{"formula": "Ba3CaMg4Bi8", "sg": "I4mm", "xc": "optPBE-vdW", "theoretical E_gap [eV]": 0.00}
{"formula": "Rh2AgSn4(10-11)", "sg": "R-3m", "case": "3.6 Å slab", "xc": "TM", "density of states N(E) averaged over approximately E_F ± 0.2 eV [states/eV per atom]": 0.680}
{"formula": "BaPt4Si4", "case": "(100) slab, thickness ≈ 13 Å, indices referred to the ordered cell, Cu substituted for the outermost Pt", "xc": "LDA", "theoretical E_gap [eV]": 0.00}
{"formula": "La4AsTe3", "sg": "R-3m", "case": "point defect V_La^0 (next to 3 As and 3 Te), pure-element reservoirs, 32-atom supercell", "xc": "r²SCAN+SOC", "remark": "doubtful: it includes the strain energy of another functional's geometry", "defect formation energy [eV]": 3.10}
{"formula": "MgCeCu2(10-10)", "sg": "P63/mmc", "case": "11.8 Å slab", "xc": "PBEsol", "work function Φ [eV]": 3.04}
{"formula": "Rh7Sn", "sg": "Fm-3m", "xc": "BEEF-vdW", "density of states N(E) averaged over approximately E_F ± 0.4 eV [states/eV per atom]": 1.140}
{"formula": "LaY5Ir2O14", "sg": "C2/m", "xc": "r2SCAN", "E_form [eV atom⁻¹]": -2.94}
{"formula": "L12 TaIr3(3 1 1)", "case": "7.0 Å slab", "xc": "r2SCAN", "density of states N(E) averaged over approximately E_F ± 0.2 eV [states/eV per atom]": 0.878}
{"formula": "α-elemental tin", "case": "point defect Na_Sn, substituted fraction x = 1/32", "xc": "PBEsol", "energy of substitution [eV]": 1.38}
{"formula": "TaNb3P4", "sg": "P1", "case": "point defect V_Nb^0 (site 3 of 4), pure-element reservoirs, 32-atom supercell", "xc": "N12", "remark": "doubtful: it includes the strain energy of another functional's geometry", "defect formation energy [eV]": 5.75}
{"formula": "Rb2ReBr6", "sg": "Fm-3m", "xc": "mTASK", "remark": "not the ground state", "magnetic moment [μB/atom]": 0.33}
{"formula": "Sr2Pt4Zn3Al", "sg": "P-4m2", "case": "neutral Zn vacancy (4-fold site), 40-atom cell", "xc": "HSE06", "density of states N(E) averaged over approximately E_F ± 0.4 eV [states/eV per atom]": 0.274}